DFT results

Q: What does r2SCAN give for a Ga atom (neighbours O at 1.85, 1.86 and 1.87 Å; H at 1.62 Å; nearest metal Ga at 3.05 Å; 1.62 Å from the defect) at an O vacancy holding one H (charge +1; as H on metal; the missing O was bonded to 2 In and 2 Ga; nearest metals Ga at 1.9 Å, Ga at 2.2 Å, In at 2.4 Å, In at 2.4 Å and Zn at 3.5 Å) in amorphous In-Ga-Zn oxide (In:Ga:Zn = 2:3:1) (remark: not checked against measurements; a learned potential made the glass; without the cell's charged background, about 0.2 eV higher per unit of positive charge; with the core hole its sign may differ)?
A: The initial-state Ga 1s binding-energy shift (relative to its element's mean in the defect-free film) is 0.83 eV and the initial-state Ga 1s binding-energy shift (relative to the same atom without the defect) is 0.29 eV.

Q: What does r2SCAN give for a Ga atom (bonded to 4 O; 2.66 Å from the defect) at interstitial H (charge -1; as H on metal; nearest metals Ga at 1.7 Å, Ga at 1.9 Å, Ga at 2.7 Å, Ga at 3.3 Å and Ga at 3.4 Å) in non-crystalline Ga-Zn oxide of metal composition Ga:Zn = 5:1 (remark: not checked against measurements; a learned potential made the glass; usually not the lowest form at this charge; without the cell's charged background, about 0.2 eV higher per unit of positive charge; with the core hole its sign may differ)?
A: The initial-state Ga 1s binding-energy shift (relative to its element's mean in the defect-free film) is 0.01 eV and the initial-state Ga 1s binding-energy shift (relative to the same atom without the defect) is -0.08 eV.

Task: estimate the r2SCAN result for a Ga atom (bonded to 5 O; 2.97 Å from the defect) at interstitial H (charge +1; as a hydroxyl; nearest metals Ga at 2.4 Å, Ga at 2.4 Å, Ga at 3.0 Å, Ga at 3.1 Å and In at 3.4 Å) in amorphous In-Ga oxide (In:Ga = 1:2) (remark: not checked against measurements; a learned potential made the glass; without the cell's charged background, about 0.2 eV higher per unit of positive charge; with the core hole its sign may differ).
Answer: initial-state Ga 1s binding-energy shift (relative to its element's mean in the defect-free film) -0.20 eV and initial-state Ga 1s binding-energy shift (relative to the same atom without the defect) 0.14 eV

Task: estimate the r2SCAN result for a Ga atom (with a share of the trapped electrons; neighbours O at 1.83, 1.92 and 1.96 Å; nearest metal Ga at 2.51 Å; 1.61 Å from the defect) at an O vacancy (charge 0; the missing O was bonded to 3 Ga; nearest metals Ga at 1.6 Å, Ga at 1.6 Å, Ga at 2.7 Å, Ga at 3.1 Å and Ga at 3.6 Å) in Ga₂O₃ with an amorphous structure (remark: not checked against measurements; a learned potential made the glass; with the core hole its sign may differ).
Answer: initial-state Ga 1s binding-energy shift (relative to its element's mean in the defect-free film) -0.43 eV and initial-state Ga 1s binding-energy shift (relative to the same atom without the defect) -0.30 eV

Q: What does r2SCAN give for a Ga atom (bonded to 4 O; 3.82 Å from the defect) at an O vacancy holding one H (charge -1; as H on metal; the missing O was bonded to 1 In and 2 Ga; nearest metals Ga at 1.3 Å, Ga at 2.0 Å, In at 2.2 Å, Ga at 3.5 Å and Ga at 3.6 Å) in non-crystalline In-Ga oxide of metal composition In:Ga = 1:5 (remark: not checked against measurements; a learned potential made the glass; metals trap two of the electrons, and in HSE06 such forms are almost never as stable as charge +1; without the cell's charged background, about 0.2 eV higher per unit of positive charge; with the core hole its sign may differ)?
A: The initial-state Ga 1s binding-energy shift (relative to its element's mean in the defect-free film) is -0.06 eV and the initial-state Ga 1s binding-energy shift (relative to the same atom without the defect) is -0.22 eV.

Task: estimate the r2SCAN result for a Ga atom (bonded to 4 O; 1.74 Å from the defect) at an O vacancy with one H 3.4 Å away (charge +1; as H on metal; the missing O was bonded to 2 Ga and 1 Zn; the metals nearest to the vacant site are Ga at 1.7 Å, Ga at 2.0 Å, Zn at 2.1 Å, Ga at 3.3 Å and Zn at 3.4 Å) in non-crystalline Ga-Zn oxide of metal composition Ga:Zn = 2:1 (remark: not checked against measurements; a learned potential made the glass; without the cell's charged background, about 0.2 eV higher per unit of positive charge; with the core hole its sign may differ).
Answer: initial-state Ga 1s binding-energy shift (relative to its element's mean in the defect-free film) 0.44 eV and initial-state Ga 1s binding-energy shift (relative to the same atom without the defect) 0.14 eV

Q: What does r2SCAN give for a Ga atom (bonded to 4 O; 3.21 Å from the defect) at an O vacancy holding two H (charge +2; as one H on metal and a hydroxyl; the missing O was bonded to 2 In, 1 Ga and 1 Zn; nearest metals Zn at 2.0 Å, In at 2.2 Å, In at 2.3 Å, Ga at 2.5 Å and In at 3.4 Å) in amorphous In-Ga-Zn oxide (In:Ga:Zn = 1:2:1) (remark: not checked against measurements; a learned potential made the glass; without the cell's charged background, about 0.2 eV higher per unit of positive charge; with the core hole its sign may differ)?
A: The initial-state Ga 1s binding-energy shift (relative to its element's mean in the defect-free film) is -0.04 eV and the initial-state Ga 1s binding-energy shift (relative to the same atom without the defect) is 0.09 eV.

Task: estimate the r2SCAN result for a Ga atom (bonded to 5 O; 2.42 Å from the defect) at interstitial H (charge -1; as a hydroxyl; nearest metals Ga at 2.4 Å, Ga at 2.5 Å, In at 2.5 Å, Ga at 3.3 Å and Ga at 3.5 Å) in amorphous In-Ga-Zn-O (In:Ga:Zn = 1:4:1) (remark: not checked against measurements; a learned potential made the glass; the structure isn't a minimum in HSE06; metals trap two of the electrons, and in HSE06 such forms are almost never as stable as charge +1; includes a lasting rearrangement of the glass; without the cell's charged background, about 0.2 eV higher per unit of positive charge; with the core hole its sign may differ).
Answer: initial-state Ga 1s binding-energy shift (relative to its element's mean in the defect-free film) 0.02 eV and initial-state Ga 1s binding-energy shift (relative to the same atom without the defect) 0.24 eV